Calculated properties

gas-phase reaction Si(CH3)2(N(CH3)2)2 + cyclo[NHSiH2NHSiH2] → Si(CH3)2(N(CH3)2)(cyclo[NSiH2NHSiH2]) + HN(CH3)2, second reactant: a molecular model of a silazane ring of two Si; surface modeled: silicon nitride
functional: transition-state theory with Eckart tunneling on PBE0-D3(BJ)//ωB97X-D3(BJ)
remark: not checked against measurements; a structure keeps a stray imaginary mode
log10 of the rate constant in cm³ molecule⁻¹ s⁻¹ (100 °C, high-pressure limit): -31.3
log10 of the rate constant in cm³ molecule⁻¹ s⁻¹ (200 °C, high-pressure limit): -28.1
log10 of the rate constant in cm³ molecule⁻¹ s⁻¹ (300 °C, high-pressure limit): -26.0
log10 of the rate constant in cm³ molecule⁻¹ s⁻¹ (400 °C, high-pressure limit): -24.5

CH(ads) on NiAl(110) with Al/Ni termination
functional: optB88-vdW//rev-vdW-DF2
remark: the same calculation in rev-vdW-DF2 missed its lab check
formation energy (against CH4(g) and H2(g)): 1.44 eV

Ta(CH3O)4 adsorbed on N-terminated ε-TaN(10-11)
functional: rev-vdW-DF2
shortest bond from adsorbate Ta to surface N: 2.18 Å
shortest bond from adsorbate Ta to surface Ta: 2.78 Å
shortest bond from adsorbate O to surface Ta: 2.09 Å
longest Ta-O bond length within the adsorbate: 2.19 Å
longest C-O bond length within the adsorbate: 1.44 Å

bare tantalum(110), aniline adsorbed, 1.23 nm² cell
functional: RPBE//r2SCAN+rVV10
remark: not checked against measurements
molecular adsorption energy (negative if bound): -1.33 eV

metathesis reaction Ta(CH₃)₃Cl₂ + SiH₂Cl₂ → Ta(CH₃)₂Cl₃ + SiH₂ClCH₃ in the gas phase
functional: PW6B95-D3(BJ)//ωB97X-D3(BJ)
remark: not checked against measurements
activation enthalpy at 298 K (from separated reactants, singlet path): 124.3 kJ/mol

gas-phase reaction La(iPr-amd)3 + H2O → La(OH)(iPr-amd)2 + HiPr-amd, iPr-amd: N,N'-diisopropylacetamidinato
functional: transition-state theory on r2SCAN-D4//PBE0-D3(BJ)
remark: not checked against measurements; the saddle lies below the separated products; the reactants first form a complex; the barrier from the reactants' complex may be much higher
log10 of the rate per molecule in s⁻¹ under 100 Pa of the co-reactant (400 °C): 6.9

gas-phase dissociative electron attachment e⁻ + SbMe3 → SbMe2⁻ + CH3
functional: ωB97M-V//ωB97X-D3(BJ)
remark: not checked against measurements
thermochemical threshold energy at 0 K: 1.67 eV

surface-bound Ir(CH₂CHCH₂)(CO)₃ on IrSi (011) in the b < a < c axis setting, Si-terminated
functional: rev-vdW-DF2
zero-point energy change on adsorption: 0.04 eV
net Bader charge on the adsorbate: -1.34 e
work function change on adsorption (one adsorbate per 1.57 nm²): -0.25 eV
highest harmonic wavenumber of the adsorbate: 3122 cm-1

an SnS-type monolayer of SnS, relaxed from a polar start
functional: HSE06 on r2SCAN+rVV10 geometries
remark: not checked against measurements
valence band maximum relative to the vacuum above (at Γ): -5.109 eV
conduction band minimum relative to the vacuum above (at 0.80 of the way from Γ to Y): -2.903 eV

polar orthorhombic (Pca21) ZrO₂ with Pb on 3.12% of the cation sites and compensating vacancies on 1.56% of the O sites, stress-free, one quasi-random Zr31PbO63 cell, uniform polarization reversal with oxygen crossing the cation planes, through Pbcm
functional: r2SCAN+rVV10
volume per cation site (at the transition state): 33.23 Å³
calculated band gap (at the transition state): 3.39 eV

α-Al₂O₃(0001) (initially bare) after replacement of 5.1 O/nm² with 2 Br per O, 1.37 nm² cell
functional: r2SCAN+rVV10
remark: a rebuilt layer, which a real surface needn't reach
shift of the vacuum level from the unmodified surface (against the potential deep in the slab): 3.22 eV

one added water molecule (whole or as two hydroxyls) in amorphous Ga-Zn oxide (Ga:Zn = 2:1), at a site beside a void where it rests at charge 0 as two hydroxyls, with O bonded to Ga at 1.87 Å, Zn at 2.12 Å, and O bonded to Ga at 1.92 Å, Zn at 2.05 Å, Zn at 2.16 Å
functional: DFT (r2SCAN)
remark: a learned potential made the glass; not checked against measurements, and a related check on crystals missed; one site in one model; includes a lasting rearrangement of the glass
energy as two hydroxyls less that as the whole molecule: -0.23 eV

wurtzite Zn0.67Mg0.33O with Ga on 12.5% of the cation sites and compensating vacancies on 6.25% of the cation sites, stress-free, one quasi-random Zn23Mg16Ga6O48 cell, lowest unconstrained path found for polarization reversal in 48 formula units
functional: HSE06 on r2SCAN+rVV10 geometries
remark: not checked against measurements
switching barrier: 17.8 meV per formula unit

amorphous SiO₂ with 4.1 OH/nm², (1,3-cyclohexadiene)(p-cymene)ruthenium adsorbed on a full inhibitor layer of bis(dimethylamino)dimethylsilane (bound by SiMe2(NMe2)2 + H* → SiC4H12N* + C2H7N; 2.1 per nm²), 1.45 nm² cell
functional: transition-state theory on HSE06-D3(BJ)//r2SCAN+rVV10
remark: not checked against measurements; one patch of a glass that a learned potential made; the slab has a lower form; with estimated vibrations
Arrhenius activation energy of molecular desorption (250 °C): 0.74 eV
log10 of the rate constant of molecular desorption in s⁻¹ (150 °C): 10.1
log10 of the rate constant of molecular desorption in s⁻¹ (250 °C): 11.8
log10 of the rate constant of molecular desorption in s⁻¹ (350 °C): 12.9

gaseous CaBr2, name: calcium dibromide
functional: ωB97X-D3(BJ)
Hirshfeld charge on the Ca atom: 0.82 e
Hirshfeld charge on each Br atom: -0.41 e

perovskite CaZrO3, (001) film at +1% biaxial strain, space group P21/m, pseudocubic axes a ≤ b, single domain at 0 K and fixed strain
functional: DFT (LDA)
remark: not checked against measurements
mean static permittivity: 43.5
static permittivity normal to the film: 27.1
static permittivity along a: 33.5
static permittivity along b: 69.9
static permittivity along c: 27.1